Calculated properties

Q: What does RPBE give for Ru at the coincidence interface of Rh(111) with N-terminated wurtzite AlN(000-1) (one solute atom per 0.75 nm², matched at 4:3 surface cells, rotated by 30°, AlN strained by -0.1% and -0.1%) (remark: not checked against measurements; an idealized interface, with no sites tried inside the AlN)?
A: The solute segregation energy to the lowest-energy site from a substitutional site in bulk Rh (negative if bound) is -0.08 eV.

Q: What does r2SCAN meta-GGA give for W impurity at the Σ7 (321)[-111] symmetric tilt grain boundary of face-centered cubic Rh (substituting for Rh 1.9 Å from the boundary plane, one solute atom per 0.81 nm²) (remark: this method missed its lab check)?
A: The solute segregation energy, referenced to a substitutional site in bulk Rh (negative values favour segregation) is 0.08 eV.

Q: What does r2SCAN meta-GGA give for Ti at the Rh/TaN coincidence phase boundary, (111) plane of Rh against the N-terminated (0001) plane of WC-type TaN (substituting on the most compressed Rh site, one solute atom per 1.00 nm², matched at 16:13 surface cells, rotated by 13.9°, TaN strained by 1.5% and 1.5%) (remark: not checked against measurements; an idealized interface, with no sites tried inside the TaN)?
A: The solute segregation energy, referenced to a substitutional site in bulk Rh (negative values favour segregation) is -0.24 eV.

Task: estimate the r2SCAN+rVV10 result for W impurity at the coincidence-matched Rh(111)/bilayer-graphene heterointerface (substituting on the most open Rh site, one solute atom per 0.81 nm², matched at 13:16 surface cells, rotated by 13.9°, graphene strained by -1.6% and -1.6%) (remark: not checked against measurements; an idealized interface, with no sites tried inside the graphene).
Answer: solute segregation energy, referenced to a substitutional site in bulk Rh (negative values favour segregation) 0.64 eV

Q: What does RPBE give for W at the coincidence boundary between Rh (111) and Ti (0001) (one solute atom per 1.00 nm², matched at 16:13 surface cells, rotated by 13.9°, Ti strained by 1.6% and 1.6%) (remark: not checked against measurements; an idealized interface, with no sites tried inside the Ti)?
A: The solute segregation energy to the lowest-energy site from a substitutional site in bulk Rh (negative if bound) is 0.25 eV.

Task: estimate the GGA-PBEsol result for In at the Rh(111)/α-Al₂O₃(0001) coincidence interface with Al-terminated α-Al₂O₃ (one solute atom per 0.75 nm², matched at 3:1 surface cells, rotated by 30°, Al2O3 strained by -2.2% and -2.2%) (remark: not checked against measurements; an idealized interface, with no sites tried inside the Al2O3; the cell's two interfaces act on each other across the thin layer; a lower structure may exist; a lower, rearranged form isn't counted).
Answer: solute segregation energy to the lowest-energy site from a substitutional site in bulk Rh (negative if bound) -0.23 eV